Simulation summary

When ScYCs2O4 (P-3m1) is calculated with SevenNet-l3i5 (machine-learned potential), the volume is 18 Å³ per atom.

We ran MS-B86bl on IrNb5 (Cmmm) (pressurized to 12 GPa) and found that its volume is 16 Å³ per atom.

When Pd5Co (P-62m) (spin-parallel state) is calculated with BLYP, the volume is 16 Å³ per atom.

We ran SevenNet-0 (machine-learned potential) on Pb2FeTaO6 (P4/mmm) (-3.6% biaxial strain in the (110) plane) (remark: not the ground state) and found that its volume is 13 Å³ per atom.